Compound  Symmetry  Method  Result
Be7Co2Ga3Pt8  Pmmm  PBEsol  average linear CTE at 300 K from full quasi-harmonic PBEsol calculations 10.7 ppm/K; fraction of the positive expansion contribution compensated by NTE modes (mode Grüneisen parameter γ_i < 0) at 300 K, calculated with PBEsol 1 %; PBEsol minimum directional coefficient of linear thermal expansion α_min at 300 K 5.4 ppm/K; highest principal thermal expansivity at 300 K calculated with the PBEsol functional 18.6 ppm/K
Be2GeLa2Si  P63mc  PBEsol  average linear CTE at 300 K from full quasi-harmonic PBEsol calculations 9.3 ppm/K; fraction of the positive expansion contribution compensated by NTE modes (mode Grüneisen parameter γ_i < 0) at 300 K, calculated with PBEsol 1 %; PBEsol minimum directional coefficient of linear thermal expansion α_min at 300 K 8.0 ppm/K; highest principal thermal expansivity at 300 K calculated with the PBEsol functional 11.1 ppm/K
Co8GaMn8Ti15  F-43m  PBEsol  average linear CTE at 300 K from full quasi-harmonic PBEsol calculations 8.2 ppm/K; fraction of the positive expansion contribution compensated by NTE modes (mode Grüneisen parameter γ_i < 0) at 300 K, calculated with PBEsol 0.00 %